Simulation summary

Formula & Symmetry & Case & Theory & Density of states within about 0.4 eV of the Fermi energy [states/eV per atom] \\
\hline
TiTaAlC & P63mc & neutral Ta antisite on the Ti site (Ta_Ti), calculated in a cell of 32 atoms & rev-vdW-DF2 & 0.340 \\